When an N vacancy near the interface of Si3N4 on the polar faces of Al0.25Ga0.75N (3.4 Å into the amorphous Si3N4 from interface 1, the metal face, (0001), of Al0.25Ga0.75N against Si3N4, at a site bonded to 3 Si) is calculated with HISS (remark: one site in one model; shallow levels aren't counted; includes a wider rearrangement of the stack), the stable charge with the Fermi level at the VBM of Al0.25Ga0.75N is 1 e and the stable charge with the Fermi level at the CBM of Al0.25Ga0.75N is -1 e.

When an N dangling bond (back-bonded to two Ga and one Al) near the Al2O3/Al0.25Ga0.75N(0001) interface (1.3 Å into the Al0.25Ga0.75N from interface 2, the N face, (000-1), of Al0.25Ga0.75N against Al2O3) is calculated with TASK (remark: one site in one model; shallow levels aren't counted), the stable charge with the Fermi level at the VBM of Al0.25Ga0.75N is 0.00 e and the stable charge with the Fermi level at the CBM of Al0.25Ga0.75N is -1 e.